DFT results

At the HSE06@PBE level, Tl2SnF6 (P-3m1) (on the lattice of Cs2SnF6) shows a theoretical Eg^dir of 6.116 eV.